DFT results

Q: What does r²SCAN+rVV10 on rescaled rev-vdW-DF2 geometries give for a single Sn-for-Ir substitution 3.5 Å under the terminating Si plane of IrSi(011) (cell edges b₀ < a₀ < c₀) (remark: the same calculation in rev-vdW-DF2 missed its lab check on pure metals; a whole plane shifted sideways, so it may depend on the slab's size; metastable, as a structure with a displaced host atom lies lower)?
A: The substitution energy (Sn taken from solid α-Sn, Ir returned to solid Ir) is 2.10 eV.

Q: What does ωB97X-D3(BJ) give for gaseous FeCl⁺ (quintet, cation of: iron monochloride)?
A: The Hirshfeld charge on the Fe atom is 1.01 e, the Hirshfeld charge on the Cl atom is -0.01 e, the Hirshfeld spin population on the Fe atom is 3.70 and the Hirshfeld spin population on the Cl atom is 0.30.

Task: estimate the HSE06 ΔSCF on r²SCAN geometries result for a F interstitial (F_i) in fluorite CaF2 (charge -1, atom: Ca with 9 F at 2.34 to 2.59 Å, 2.6 Å from the defect) (remark: such values missed their lab check, which had only other elements).
Answer: core-level Ca 2p binding-energy shift (relative to the perfect crystal) -0.43 eV

Q: What does DFT-LDA give for a perovskite SrHfO3 supercell of 8 formula units with 1 Hf vacancy and 2 O vacancies (lowest-energy config. found, stress = 0, SG P1, pseudocubic a ≤ b ≤ c) (remark: not checked against measurements)?
A: The lattice constant a is 4.010 Å, the lattice constant b is 4.013 Å, the lattice constant c is 4.083 Å, the volume per formula unit is 65.68 Å³, the mean bond angle at the anions that join octahedra is 156.4 degrees and the largest deviation of a cell angle from 90° is 1.2 degrees.

Q: What does r²SCAN + SOC give for tantalum boride (Ta3B4) (No. 71) (relaxed using the r2SCAN functional, a the shortest axis and c the longest)?
A: The mean Fermi velocity is 7.65 ×10⁵ m/s.

Task: estimate the r²SCAN+rVV10 result for CF2 adsorbed on bare NiSi(010), in the setting Pnma, whose b is the shortest axis (coverage 0.89 per nm², intact) (remark: the thin slab distorts; the surface is metastable, as it has a lower form; at best metastable, as a reacted form is lower in r2SCAN+rVV10; a bond of the surface opens).
Answer: net Bader charge on the adsorbate -1.32 e and work function change on adsorption 0.34 eV

Task: estimate the DFT (PBEsol) result for tetragonal (P42/nmc) ZrO2 with Ba on 3.12% of the cation sites and compensating vacancies on 1.56% of the O sites (clamped to the polar phase's (111) plane at 0% biaxial strain, in its own lowest orientation, one quasi-random Zr31BaO63 cell) (remark: the same calculation in r2SCAN+rVV10 missed its lab check; linear only in small fields).
Answer: mean static permittivity (at fixed strain) 64.1, static permittivity normal to the film (at fixed strain, with its fourfold axis at about 55° to the film's normal) 53.1, lowest principal static permittivity (at fixed strain) 23.3, middle principal static permittivity (at fixed strain) 68.5 and highest principal static permittivity (at fixed strain) 100.4

Q: What does r²SCAN-D4//ωB97X-D3(BJ) give for the gas-phase dissociative ionization e⁻ + Nb(NtBu)Br3 → Nb(NtBu)Br2 + Br⁺ + 2 e⁻ (remark: not checked against measurements)?
A: The thermochemical threshold energy at 0 K is 15.85 eV.

Q: What does CCSD(T)//ωB97X-D3(BJ) give for gaseous NbO2(OH) (name: hydroxodioxoniobium) (remark: not checked against measurements)?
A: The vertical ionization energy is 10.66 eV, the adiabatic ionization energy is 10.23 eV, the vertical electron affinity is 1.82 eV, the adiabatic electron affinity is 2.03 eV and the anion vertical detachment energy is 2.09 eV.

Q: What does transition-state theory on r²SCAN+rVV10 give for the reaction PhCOOH → C7H5O2* + H* (by C-H scission; PhCOOH = benzoic acid) on clean copper (111) surface (lateral cell area 0.88 nm², under 10 Pa of gas) (remark: this method missed its lab check on sticking probabilities; with estimated vibrations)?
A: The log10 of the prefactor of the reaction from the adsorbed state in s⁻¹ (250 °C) is 12.6 and the log10 of the rate constant of the reaction from the adsorbed state in s⁻¹ (250 °C) is -1.1.

Task: estimate the B3LYP-D4/C-PCM result for transition state 3 in the aqueous-phase Si–O scission of the SiO2 model cluster SiF3-OSi(OSiH3)3 by H3PO4 (3 further explicit waters, etchant at 1 mol/L, associative path; at this point: Si-O breaks).
Answer: Si-O distance (bond to the leaving group) 2.279 Å and magnitude of the imaginary frequency 155 cm-1

Task: estimate the transition-state theory on HSE06-D3(BJ)//r²SCAN+rVV10 result for the reaction N-H* + SiMe2(nBu)(NMe2) → N-SiMe2(nBu)* + HNMe2 (SiMe2(nBu)(NMe2) = butyl(dimethylamino)dimethylsilane) on amorphous Si3N4 with 4.3 NH2 and 4.3 NH per nm² (2.33 nm² cell, gas at 10 Pa) (remark: r2SCAN+rVV10 missed its lab check on sticking probabilities; its edge-sharing tetrahedra may be unusually reactive; one patch of a glass that a learned potential made; the slab has a lower form).
Answer: log10 of the net rate per site in s⁻¹, ignoring competing reactions (150 °C) -10.0, log10 of the net rate per site in s⁻¹, ignoring competing reactions (250 °C) -8.8, log10 of the net rate per site in s⁻¹, ignoring competing reactions (350 °C) -8.0 and log10 of the net rate per site in s⁻¹, ignoring competing reactions (450 °C) -7.4

Task: estimate the r²SCAN with semicore states result for an O atom (bonded to 2 Ga and 1 Zn at 1.86 to 2.00 Å) in amorphous InGaZnO4 of low density (5.53 g/cm³) (defect-free, quenched sample 2) (remark: such values missed their lab check; a learned potential made the glass).
Answer: quadrupole coupling C_Q of ¹⁷O 4.28 MHz

Task: estimate the DFT (r2SCAN) result for a substitutional Te impurity at the O site (Te_O) in baddeleyite-type HfO2 (O site with 4 Hf ligands, mean bond length 2.20 Å, net spin moment 1 μB when the charge is +5 and 0 μB when it is +4, metastable geometry at charge +4) (remark: it has rearranged away from the named sites; one charge is never the lowest (negative U); an unsure charge correction; the host also self-traps holes; such barriers missed their lab check, and real ones can be far lower).
Answer: classical capture barrier from the configuration-coordinate curves (hole capture at charge +4) 0.02 eV and Marcus capture barrier (hole capture at charge +4) 0.02 eV

Task: estimate the r²SCAN + a Boltzmann size-effect model result for AuCu3-type YIn3 (Pm-3m) ((110) top surface, current in that plane and perpendicular to [001], single crystal with fully diffuse surfaces) (remark: not checked against measurements; its bulk resistivity comes from a calculation that missed its lab check).
Answer: thin-film resistivity at 295 K (5 nm thick) 23.2 μΩ cm, thin-film resistivity at 295 K (10 nm thick) 18.4 μΩ cm and thin-film resistivity at 295 K (20 nm thick) 15.8 μΩ cm

Q: What does r²SCAN+rVV10//rev-vdW-DF2 give for the bond-breaking step that turns adsorbed CH3NHCCH into adsorbed CH3NCCH plus hydrogen adatom on Al/Co-terminated CoAl(110) (remark: the same calculation in rev-vdW-DF2 missed its lab check; the slab's lower magnetic state isn't used)?
A: The activation barrier from the adsorbed reactant is 0.86 eV and the energy of the transition state relative to the gas-phase reactant is -2.85 eV.

Q: What does DFT (PBEsol) give for wz-Al0.67Sc0.33N with a cation-site Ga concentration of 16.7% ((0001)-oriented film at +2% epitaxial strain, biaxial, one Al24Sc16Ga8N48 special quasirandom structure, uniform switching through the hexagonal layered (h-BN-type) phase) (remark: the same calculation in r2SCAN+rVV10 missed its lab check; real films switch at far lower fields)?
A: The intrinsic coercive field from the path's steepest slope (forward) is 13.6 MV/cm and the intrinsic coercive field from the path's steepest slope (backward) is 13.5 MV/cm.

Task: estimate the harmonic transition-state theory on r²SCAN+rVV10//rev-vdW-DF2 result for Ru(PF3)2* → Ru(PF3)* + PF3* on Ru(0001) (remark: the same calculation in rev-vdW-DF2 missed its lab check on barriers; an earlier saddle may be higher).
Answer: log10 of the forward rate constant in s⁻¹ (200 °C) 7.4, log10 of the forward rate constant in s⁻¹ (300 °C) 8.3 and log10 of the forward rate constant in s⁻¹ (400 °C) 8.9

Q: What does RPBE//r²SCAN+rVV10 give for the etch step (*Si)2GeCl2 + Cl2(g) → (*Si)GeCl3 + *SiCl (Cl2 breaking the Ge-Si back bond; once the site has reacted with 1 Cl2) on Si0.5Ge0.5(100)-(2×1) surface, each dimer atom capped by one Cl (initial bond lengths at one Ge site: Ge–Cl 2.14 and 2.24 Å, Ge–Si 2.37 and 2.46 Å, cell area 1.22 nm²) (remark: not checked against measurements; includes the strain of a crowded layer; one random arrangement of the alloy)?
A: The adsorption energy before reaction (negative if bound) is 0.17 eV and the reaction energy (from the separated reactants to the product) is -1.31 eV.

Q: What does DFT (PBEsol) give for H_i at the Al3Sc(111)/TiN(111) CSL interface (Ti-terminated TiN) (one solute per 0.87 nm² of interface, lattice-matched at 1:4 surface cells with a 0° twist, mismatch strain of -3.4% and -3.4% taken up by TiN) (remark: the same calculation in r2SCAN missed its lab check; an idealized interface, with no sites tried inside the TiN; the conductor would break within itself first)?
A: The Rice-Wang change in the work of separation per solute atom (negative if embrittling) (solute on the Al3Sc fracture surface) is 0.20 eV.

Q: What does PBE0-D3(BJ)//ωB97X-D3(BJ) give for the pre-reactive complex for the protonolysis reaction BCl3 + HN(CH3)2 → BCl2N(CH3)2 + HCl in the gas phase (multiplicity: singlet) (remark: not checked against measurements)?
A: The enthalpy at 298 K relative to the separated reactants is -134.3 kJ/mol.

Q: What does ωB97M-V/C-PCM//B3LYP-D4 give for the cleavage of the P–O bond in PH(O)(OCH2CH3)-OCH2CH3 by aqueous OH⁻ (extra explicit waters: 3, etchant: 1 M, mechanism: associative) (remark: this method missed its lab check)?
A: The Gibbs energy barrier at 25 °C (largest rise from the reactants or any minimum reached first) is 66.1 kJ/mol and the log10 of the Eyring rate per bond in s⁻¹ (25 °C, 1 mol/L of etchant) is 1.2.

Task: estimate the hybrid DFT (HSE06) result for Y on Si's site in diamond cubic Si (Fd-3m) (in its lowest form at each charge).
Answer: transition level above valence band (0/-1) 0.49 eV, pressure coefficient of the transition level's height above the valence band (0/-1) -12 meV/GPa and pressure coefficient of the transition level's depth below the conduction band (0/-1) -6 meV/GPa

Task: estimate the r²SCAN ΔSCF result for an O atom (neighbours Ga at 1.98 Å (which has 4 O), Zn at 2.05 Å (4 O), In at 2.16 Å (5 O), In at 2.18 Å (5 O); 2.38 Å from the defect) at an O vacancy holding one H (charge +1; as H on metal; the missing O was bonded to 1 In, 1 Ga and 2 Zn; nearest metals Ga at 1.8 Å, Zn at 2.0 Å, In at 2.1 Å, Zn at 2.7 Å and Zn at 3.0 Å) in amorphous In-Ga-Zn oxide (In:Ga:Zn = 5:1:6) (remark: not checked against measurements; a learned potential made the glass; without the cell's charged background, about 0.2 eV higher per unit of positive charge).
Answer: core-level O 1s binding-energy shift (relative to its element's mean in the defect-free film) 0.78 eV